Computed values

formula, system, method, remark, (+2/0) charge transition level above the Si VBM [eV], (+1/0) charge transition level above the Si VBM [eV], (0/-1) charge transition level above the Si VBM [eV]
Si vacancy containing 2 H atoms close to the interface between HfSiO4 and the underlying Si(001), "3.1 Å into the Si from interface 1, the upper (001) face of Si against HfSiO4", TASK, one site in one model; one charge is only metastable; includes a wider rearrangement of the stack; the same calculation in HSE06 missed its lab check, -0.43, -0.53, 1.16